Simulation summary

| Compound | Space group | Case | Functional | Remark | Result |
|---|---|---|---|---|---|
| NaIn₂I₃ (sodium indium iodide) | Immm | (001)-oriented surface, 14.3 Å thin film | HSE06 | - | theoretical energy band gap 2.47 eV |
| BaNiSn intermetallic | P2₁3 | (001)-oriented surface, 13.7 Å thin film | r²SCAN | - | surface energy per unit area 0.82 J/m² |
| CaNi3Si2 | P6/mmm | Sr substituting for Ca, 1 in 6 | r²SCAN | - | DOS near E_F (about ±0.4 eV) 0.527 states/eV per atom |
| Ba2RhAuN | P4/mmm | - | mBEEF | - | DOS near E_F (about ±0.4 eV) 0.387 states/eV per atom |
| Y2CdGe2 | P4/mbm | Sn substituting for Ge, 1 in 12 | r²SCAN+SOC | doubtful: it includes the strain energy of another functional's geometry | ΔE_sub 0.57 eV |
| Mg3Y3Ir2Au | - | (10-10) film, about 13 Å thick (on the ordered crystal's own axes), with Sc for the outermost Y | HSE06 | - | DOS near E_F (about ±0.2 eV) 0.510 states/eV per atom |
| W3Ta3Al2 | Pmm2 | - | EAM (force field) | - | Debye temperature from elastic constants 316.9 K |
| ZrHfSSe₃ | Cm | two-dimensional structure, 3-layer stack | r²SCAN+D3(BJ) | doubtful | E_vac − E_CBM 5.26 eV |